Task: estimate the PET-OMat-S (machine-learned potential) result for a neutral Ge interstitial in β-Ge3N4 (P63/m) (42-atom cell, N-rich).
Answer: formation energy 4.1 eV

Q: What does PBE+D4 give for a neutral Hg vacancy (site 5 of 6) in Hg6S3Se2Te (P3m1) (36-atom cell, from the pure elements) (remark: doubtful: it includes the strain energy of another functional's geometry)?
A: The formation energy is 2.4 eV.

Q: What does LAK give for neutral interstitial carbon in RuCuAl$_4$ (P4/mmm) (24-atom supercell, referenced to the pure elements) (remark: doubtful: it includes the strain energy of another functional's geometry)?
A: The formation energy is 1.0 eV.

Task: estimate the DFT (PBE) result for a neutral Zr-on-Ti antisite in Pb3ZrTi2O9 (Cmm2) (30-atom cell, from the pure elements) (remark: doubtful).
Answer: formation energy -0.6 eV